PET-OMAD-S (machine-learned potential) predicts that the Zr-Ti-Zn compound Zr₃Ti₂Zn (P4/mmm, No. 123) has a bulk modulus of 93 GPa.

PET-OMat-S (machine-learned potential) gives the Mg-Sc-Fe-Co compound Mg₂Sc₆Fe₃Co (I4mm, No. 107) a bulk modulus of 68 GPa.

DFT (PBEsol) gives hcp Ir (P6₃/mmc, No. 194) a bulk modulus of 388 GPa. Measurements on Ir (fcc, Fm-3m) find a bulk modulus of 355 GPa (300 K).

DFT (PBEsol) predicts that cesium platinum chloride (Cs₂PtCl₆) (Fm-3m, No. 225) has a bulk modulus of 12 GPa.

PET-OMat-S+D3(BJ) (machine-learned potential) predicts that vanadium niobium oxide (VNbO₅) (P4/nmm, No. 129) has a bulk modulus of 57 GPa.

DFT (PBEsol) gives the Zr-Ag-Cu compound Zr₂AgCu (P4mm, No. 99) a bulk modulus of 124 GPa.

SevenNet-0+D3(BJ) (machine-learned potential) predicts that ordered WSe₀.₇₅S₀.₇₅Te₀.₅ (P1, No. 1) has a bulk modulus of 49 GPa.

DFT (PBEsol) predicts that nickel tin oxide (NiSnO₃) (R3c, No. 161) (remark: not the ground state) has a bulk modulus of 188 GPa.

DFT (PBEsol) predicts that In2SnS (I-42d) has a bulk modulus of 42 GPa.

DFT (PBEsol) predicts that the Ag-Zn-In compound AgZnIn (F-43m, No. 216) has a bulk modulus of 69 GPa.

rev-vdW-DF2 gives LiBaSb (P-6m2) a bulk modulus of 30 GPa.

DFT (PBEsol) predicts that rock-salt SnAs (Fm-3m) has a bulk modulus of 74 GPa.